First-principles data

Task: estimate the DFT-r2SCAN result for Hf2Se3 (#9).
Answer: Hf–Se nearest-neighbor distance 2.57 Å

Task: estimate the r²SCAN+rVV10 result for C10H10Cl6N2Pt (#72).
Answer: N–H nearest-neighbor distance 1.02 Å, H–C nearest-neighbor distance 1.08 Å, shortest C–C bond length 1.38 Å and Pt–Cl nearest-neighbor distance 2.33 Å

Task: estimate the DFT-r2SCAN result for Cs2Mo3O9(TeO3) (#173).
Answer: Mo–O nearest-neighbor distance 1.73 Å, Te–O nearest-neighbor distance 1.88 Å and Cs–O nearest-neighbor distance 3.05 Å

Task: estimate the r²SCAN+rVV10 result for SrHgPaBr6 (P-31c).
Answer: Pa–Br nearest-neighbor distance 2.81 Å, Sr–Br nearest-neighbor distance 3.05 Å and Hg–Br nearest-neighbor distance 3.50 Å